Calculated properties

| Crystal | Symmetry | Case | Functional | Remark | Result |
|---|---|---|---|---|---|
| anatase TiO2 with 1 N for O and 1 interstitial H in 8 formula units | - | lowest arrangement found, stress-free, space group Cm, the ideal anatase cell's axes a ≤ b, single domain at 0 K and fixed strain | PBEsol | the same calculation in r2SCAN+rVV10 missed its lab check | mean static dielectric constant ε0 50.7; total (electronic + ionic) dielectric constant along a 56.5; b-axis static dielectric constant 66.2; static permittivity parallel to the c axis 29.4 |
| diamond cubic elemental silicon | Fd-3m | complex formed by a N substitutional and a C substitutional, charge -1, atom: Si with 1 N at 1.83 Å and 3 Si at 2.36 to 2.42 Å, 1.8 Å from the defect | PBEsol ΔSCF on r2SCAN geometries | such values missed their lab check; one k-point can split like atoms by about 0.3 eV; the frozen core may make Si's shifts 10 to 20% too large | change in silicon 2p binding energy from its perfect-crystal value 0.57 eV |